First-principles data

With r2SCAN+rVV10, we obtain for monoclinic AgC₂O₂ (No. 14) a bulk modulus of 43 GPa.
With DFT-HSE06, we obtain for monoclinic ZrAgCsTe₃ (No. 11) a theoretical least direct gap of 0.76 eV.
Calculations on tetragonal niobium tetratelluride (NbTe₄) (No. 130) with r2SCAN+rVV10 yield a shear modulus of 26 GPa and a Young's modulus of 64 GPa.
Calculations on cubic Rh₁₃Mn₃ (No. 229) (double counting: fixed, bands: r2scan, kelvin: 600) with r2SCAN+DMFT at 600 K with a fixed double counting yield a resistivity's change with a tenth of the assumed scattering rate of 31 %, a paramagnet's power factor at 600 K by DMFT of 0.1 μW/(cm K²) and a paramagnet's electronic thermal conductivity at 600 K by DMFT of 46.5 W/(m K).
With DFT-r2SCAN, we obtain for cubic Ga₄GeS₄ (No. 205) an energy of formation of -0.7 eV per atom.
With Boltzmann equation in r2SCAN, we obtain for rhombohedral ZrSrP₂ (No. 166) (remark: without scattering by electrons; metallic, and in good metals electrons carry most of the heat; the lattice part leaves out scattering by electrons, so may be too high) a ratio of the best direction's lattice thermal conductivity to the worst's at 300 K by the Boltzmann equation in r2SCAN of 1.02, a lattice thermal conductivity in its worst direction at 300 K by the Boltzmann equation in r2SCAN of 9.08 W/(m K), a mean lattice thermal conductivity at 300 K by the Boltzmann equation in r2SCAN of 9.21 W/(m K) and a mean lattice thermal conductivity in r2SCAN at 300 K in grains of 20 nm of 3.79 W/(m K).
With DFT-r2SCAN, we obtain for tetragonal Al₂In₂Ba (1 1 2) (No. 139) a surface energy of 0.6 J/m².
With DFT-r2SCAN, we obtain for monoclinic Fe₁₃Ge₂ (1 1 1̄) (No. 12) a surface energy of 2.3 J/m².